Calculations on Pca2₁ HfO2 with 3.12% Ca on cation sites, compensated by vacancies on 1.56% of O sites ((111) film at -2% biaxial strain, one quasi-random Hf31CaO63 cell, single domain, axis 1 the long one and 3 along the polarization as counted from fluorite) with r²SCAN+rVV10 (remark: not checked against measurements) yield an elastic modulus C11 of 440 GPa, an elastic modulus C22 of 414 GPa, an elastic modulus C33 of 400 GPa, an elastic modulus C23 of 140 GPa, an elastic modulus C13 of 142 GPa and an elastic modulus C12 of 181 GPa. Calculations on a vacancy of O in hexagonal La2O3 (P-3m1) (on the O site with 4 La neighbours at a mean 2.39 Å, net spin 1 μB at charge -1 and 2 μB at charge -2, in a metastable form at charge -1) with HISS (remark: one charge is never the lowest (negative U); the spin is unsure; this method missed its lab check) yield an ε(-1/-2) − Ev of 5.45 eV and an Ec − ε(-1/-2) of 0.44 eV. With LDA on r²SCAN+rVV10 geometries, we obtain for a short-circuited Cu(111)/wurtzite Al0.86Sc0.14N(0001)/Cu(111) capacitor (8 cation planes thick, ordered alloy with zigzag chains of the rarer cation, fcc Cu strained to fit the film, abrupt single-domain model) (remark: not checked against measurements) an out-of-plane E-field in the film (negative if depolarizing) of -0.8 MV/cm. With LAK ΔSCF on r²SCAN geometries, we obtain for an In atom (neighbours O at 2.14, 2.18, 2.18, 2.24 and 2.36 Å; H at 1.89 Å; nearest metal Zn at 3.14 Å; 1.89 Å from the defect) at interstitial H (charge -1; as H on metal; nearest metals In at 1.9 Å, Zn at 2.0 Å, In at 2.0 Å, Ga at 3.2 Å and In at 3.5 Å) in amorphous 4:1:1 indium-gallium-zinc oxide (remark: not checked against measurements; a learned potential made the glass; usually not the lowest form at this charge; without the cell's charged background, about 0.2 eV higher per unit of positive charge) an In 3d core-level binding energy shift relative to the In average in the defect-free film of -0.15 eV. Calculations on an O atom (bonded to 2 In and 2 Zn at 2.06 to 2.37 Å) in amorphous 2:1:3 indium-gallium-zinc oxide (defect-free, quenched sample 2) with r²SCAN (remark: such values missed their lab check; a learned potential made the glass) yield a ¹⁷O NMR quadrupolar coupling parameter C_Q of 2.67 MHz and an electric field gradient asymmetry parameter of 0.61. With harmonic transition-state theory on rev-vdW-DF2, we obtain for the dissociation of adsorbed NH into adsorbed H and N on Si-terminated tetragonal MoSi2(112) (remark: this method missed its lab check on barriers) a log10 of the forward rate coefficient in s⁻¹ at 200 °C of 1.3, a log10 of the forward rate coefficient in s⁻¹ at 300 °C of 3.4 and a log10 of the forward rate coefficient in s⁻¹ at 400 °C of 4.8. Calculations on the band of the bend of OH bonded to Si (mixed with the motion of the slab's own bonds; Si-O stretch of OH bonded to Si; the 3rd highest in wavenumber of 4 such; one mode per cell) at the reacting site before the step O-H* + SiMe3(NMe2) → O-SiMe2(NMe2)* + CH4 on amorphous SiO2 with 4.1 OH per nm² (1.5 nm² cell) with PBEsol (remark: such values missed their lab check in r2SCAN+rVV10; one small patch, and a learned potential made the glass; less sure, as it couples to atoms that were held) yield a harmonic vibrational wavenumber ν̃ of 853 cm-1. Calculations on interstitial Cu in zinc-blende CdS (F-43m) with HSE06 yield a nearest-neighbour Cu–S distance, charge state +1 of 2.33 Å. Calculations on the gas-phase reaction Hf(CH3O)3Cp + cyclo[CH2SiH2CH2SiH2] → Hf(CH2SiH2CH2SiH2(cyclo[CHCHCHCHCH]))(CH3O)3 (second reactant: a molecular model of a carbosilane ring of two Si; surface modeled: a low-k organosilicate) with ωB97M-V//ωB97X-D3(BJ) (remark: not checked against measurements; another of the model's groups binds in the highest saddle, which may lie too low) yield a ΔH‡(298 K) relative to separated reactants on the singlet surface of 178.0 kJ/mol. Calculations on the reaction [C2H3O2]* + Ru(acac)3 → acac* + [C2H3O2]Ru(acac)2 (Ru(acac)3 = tris(acetylacetonato)ruthenium) at a full inhibitor layer of acetic acid (bound by AcOH + NH2* → C2H3O2* + NH3; 4.3 per nm²) on a-Si3N4 with 4.3 NH2/nm² and 4.3 NH/nm² (1.16 nm² cell) with HSE06-D3(BJ)//r²SCAN+rVV10 (remark: not checked against measurements; crowded by its periodic images; from a constrained structure, not a true saddle; its edge-sharing tetrahedra may be unusually reactive; one patch of a glass that a learned potential made; the slab has a lower form) yield a ΔE‡ (from the adsorbed state) of 4.54 eV. Calculations on wurtzite Ga0.75Sc0.25N with Lu on 8.33% of the cation sites (stress-free, one quasi-random Ga32Sc12Lu4N48 cell, uniform polarization reversal through the layered hexagonal structure) with r²SCAN (remark: the same calculation in r2SCAN+rVV10 missed its lab check; real films switch at far lower fields) yield an intrinsic coercive field from max. dE/dP along the path, forward switching of 21.5 MV/cm and an intrinsic coercive field from max. dE/dP along the path, backward switching of 20.9 MV/cm. Calculations on the gas-phase ion-pair formation e⁻ + AlMe2I → AlMeI⁺ + CH3⁻ + e⁻ with r²SCAN-D4//ωB97X-D3(BJ) (remark: not checked against measurements) yield a thermodynamic threshold (T = 0 K) of 10.14 eV.